Calculated properties

When the 1/2⟨110⟩ edge dislocation in Ag (Fm-3m) (Burgers vector 1/2⟨110⟩, line along ⟨112⟩, glide plane (111), dipole array with cores 25 Å apart) is calculated with DFT (PBEsol) (remark: not checked against measurements), the (ΔV/V_bulk)_min of the atomic Voronoi cells at the core is -2.1 %, the upper limit of the per-atom Voronoi volume change with respect to the perfect crystal, core region is 5.8 % and the 25%-to-75% width of the edge component of the disregistry is 12.9 Å.